sigma-5 (210)[001] symmetric tilt grain boundary in fcc Cu with Ni impurity (Γ = 1/0.86 atoms/nm²) was studied in r²SCAN (remark: this method missed its lab check), where its segregation energy at the most stable site, relative to a substitutional site in bulk Cu (negative = favorable segregation) equals 0.00 eV.